Calculated properties

Formula  Space group  Case  Functional  Remark  Result  experimental value
ε-Ti2N  P42/mnm  (001) surface, 4.5 Å film  rVV10  -  theoretical electronic band gap 0.00 eV  -
CsKTe3  Cmc21  (110) surface, 13.9 Å film  PBE+D3  doubtful: it includes the strain energy of another functional's geometry  surface energy 0.26 J/m^2  -
In2Ga2AlN5  Imm2  C substituting for N (CN) (next to 2 Al and 2 In), x_C = 10%  GGA-PBEsol  -  unit-cell edge length a 3.307 Å; lattice parameter b 16.50 Å; unit-cell parameter c 4.698 Å; mean dopant–neighbour distance over the 4 closest atoms 2.064 Å; relative variation of the volume per atom 1.349 %  -
In3AlAs2PSb  Amm2  -  HSE  doubtful: it includes the strain energy of another functional's geometry  excess enthalpy over a mechanical mixture of Amm2 In3AlP3Sb and Amm2 In3AlAs3Sb 1.667 meV atom⁻¹  -
Co2RuNi2Si10  Imm2  -  GGA-PBE  -  enthalpy of formation -0.40 eV/atom  -
GaAl2As3  Imm2  (100) surface, 12.1-Å-thick slab  r²SCAN  -  CBM depth below vacuum 4.12 eV  -
GeSi4  Cm  neutral Si vacancy defect (VSi) (site 7 of 8), 30-atom simulation cell, Si-rich chemical potentials  GGA-PBE  -  defect formation energy 3.65 eV  -
GaAlO3  R3c  (11-20) surface, 7.3-Å-thick slab  GGA-PBEsol  -  CBM depth below vacuum 4.77 eV  -
HfTaN2  P-6  -  GGA-PBE  -  crystal density 13.32 g/cc; average nearest-neighbor distance ⟨d_NN⟩ 2.154 Å; unit-cell edge length a 5.296 Å; unit-cell parameter c 5.968 Å; mean interatomic distance between tantalum and its 6 nearest neighbouring atoms 2.189 Å  -
MgZnO2  P-4m2  Ga substituting for Zn, 1 in 8  revPBE  -  theoretical largest energy gap near the Fermi level 1.935 eV; theoretical HOMO-LUMO gap 0.000 eV  Mg0.5Zn0.5O (alloy): band gap = 4.5 eV (film, metastable solid solution)
SrAl4  I4/mmm  (100) surface, 6.6 Å film  r2SCAN+D4  -  density of states N(E) averaged over approximately E_F ± 0.2 eV 0.523 states/eV per atom  -
tetragonal scheelite BiVO4  -  -  GGA-PBEsol  -  enthalpy of formation -2.02 eV/atom  -